According to PBEsol, As substituting for Te (site 3 of 5) in a sheet of In2Ga4Te5Se (1 in 15) (remark: doubtful) has a workfunction of 5.09 eV.

At the WC level, the (100) surface of CaLaZn (space group I4mm) (5.4 Å film) shows a workfunction of 2.19 eV.

According to r2SCAN, a (110) surface slab of Sr3CaZn2 (around 8 angstroms thick, outermost calcium swapped out for cadmium) has a workfunction of 2.62 eV.

According to PBEsol, the (100) surface of tetragonal IrZn8 (space group I4/mmm) (4.1-Å-thick slab) has a workfunction of 4.10 eV.

According to MS-PBEl, the (101) surface of tetragonal Zr5MnSb2 (space group I4/mcm) (12.2-Å-thick slab) (remark: doubtful) has a workfunction of 3.36 eV.

According to PBEsol, the (110) surface of monoclinic TiTa2Nb2 (space group C2/m) (8.7-Å-thick slab) has a workfunction of 4.08 eV.

According to r2SCAN+SOC, the (10-10) surface of hexagonal Mg6RhBi2 (space group P-62m) (7.0-Å-thick slab) has a workfunction of 3.69 eV.

According to r2SCAN, the (110) surface of TaCoCuAl (space group P4mm) (6.0 Å film) has a workfunction of 4.49 eV.

According to r2SCAN+SOC, the (110) surface of MgIrCoAl (space group F-43m) (4.2 Å film) has a workfunction of 3.76 eV.

According to r2SCAN+D3(BJ), the (11-20) surface of hexagonal Nb2BAs (space group P6_3/mmc) (8.4-Å-thick slab) has a workfunction of 4.12 eV.

According to HSE06, the (110) surface of TaNbWMo (space group P4mm) (9.0 Å film) has a workfunction of 4.76 eV.

According to LDA, the (110) surface of tetragonal Ru2CoCuAl2 (space group P4/mmm) (8.2-Å-thick slab) has a workfunction of 4.88 eV.